Computed values

Crystal  Space group  Case  Method  Result
Ba₂RhZn₃Sn₄  No. 115  119Sn Mössbauer spectroscopy  r²SCAN  average isomer shift relative to CaSnO₃ or SnO₂ 2.05 mm/s
AuAsSe₄  No. 2  -  r2SCAN+rVV10  mean atomic volume 29 Å^3/atom
HfTeS  No. 156  -  r2SCAN+rVV10  reflectance at a wavelength of 450 nm 27 %; reflectance at a wavelength of 550 nm 46 %; reflectance at a wavelength of 633 nm 54 %; reflectance at a wavelength of 650 nm 54 %
YbTe  No. 225  -  r2SCAN+rVV10  plasma frequency 1.24 eV; square root of the mean-square Fermi velocity 2.17 ×10⁵ m/s; interconnect figure of merit ρλ 92.8 ×10⁻¹⁶ Ω m²